First-principles data

Task: estimate the PBEsol result for CdLa2PbO6 in R3.
Answer: bulk modulus K 102 GPa

Task: estimate the SevenNet-0 (machine-learned potential) result for Be2Zn3Se4Te in R3m.
Answer: bulk modulus K 63 GPa

Task: estimate the PBEsol result for Ca2Cu2AsSb in P-6m2.
Answer: bulk modulus K 63 GPa

Task: estimate the PBEsol result for Na2Mg2SbAs in P4mm (1:1 superlattice).
Answer: bulk modulus K 32 GPa

Q: What does PET-OMAD-S (machine-learned potential) give for MoRh in P4/mmm?
A: The bulk modulus K is 264 GPa.

Q: What does PET-OMAD-S+D3(BJ) (machine-learned potential) give for La3LuS6 in P3m1 (remark: doubtful: it relaxed to a cell whose proportions differ from the given one's by over 8%)?
A: The bulk modulus K is 63 GPa.

Q: What does LDA give for SiGeS2Se2 in Imma?
A: The bulk modulus K is 22 GPa.

Task: estimate the PET-OMAD-S (machine-learned potential) result for Hf2TaC2N in I4mm.
Answer: bulk modulus K 261 GPa

Q: What does SevenNet-l3i5 (machine-learned potential) give for Pd3InC in Pm-3m?
A: The bulk modulus K is 163 GPa.

Task: estimate the r2SCAN result for Rh4Ga3Ge in P4/mmm.
Answer: bulk modulus K 205 GPa

Task: estimate the PET-MAD-S 1.6 (machine-learned potential) result for V2Pd in Fmmm (remark: doubtful: it relaxed to a cell whose proportions differ from the given one's by over 8%).
Answer: bulk modulus K 176 GPa

Q: What does PBEsol give for Nb4CuIn in I422?
A: The bulk modulus K is 171 GPa.

Task: estimate the PBEsol result for Sc2CuGa3 in P3m1.
Answer: bulk modulus K 96 GPa

Task: estimate the MACE-MPA-0+D3(BJ) (machine-learned potential) result for La2YLuO6 in P21/c.
Answer: bulk modulus K 146 GPa

Task: estimate the PET-OMat-S (machine-learned potential) result for epsilon-Fe2N-type divanadium carbide.
Answer: bulk modulus K 238 GPa

Q: What does SevenNet-0+D3(BJ) (machine-learned potential) give for zinc silicate in I-42m?
A: The bulk modulus K is 94 GPa.

Q: What does PBEsol give for K2LuInO4 in P2/m?
A: The bulk modulus K is 94 GPa.

Task: estimate the GFN1-xTB (tight binding) result for TiSi3C4 in Amm2.
Answer: bulk modulus K 183 GPa

Q: What does PBEsol give for Sc3AlO in P63/mmc?
A: The bulk modulus K is 95 GPa.

Task: estimate the PBEsol result for CdHg3S2Te2 in R3m.
Answer: bulk modulus K 48 GPa

Task: estimate the r2SCAN result for Cu2CdGeTe4 in I-42m.
Answer: bulk modulus K 52 GPa

Task: estimate the PBEsol result for Y2ZnPt3 in R-3m.
Answer: bulk modulus K 155 GPa

Q: What does PBEsol give for MgCdSi2P4 in I-4?
A: The bulk modulus K is 80 GPa.

Q: What does PET-OMAD-S (machine-learned potential) give for MgHgBeS3 in Imm2?
A: The bulk modulus K is 68 GPa.